MgZn$_4$CuO$_6$ [P3m1] / DFT (r2SCAN) (remark: doubtful: it includes the strain energy of another functional's geometry) / E$_{form}$ -1.63 eV/atom
Sn$_4$S$_4$SeTe$_3$ [R3m] / rSCAN (remark: doubtful: it includes the strain energy of another functional's geometry) / E$_{form}$ -0.32 eV/atom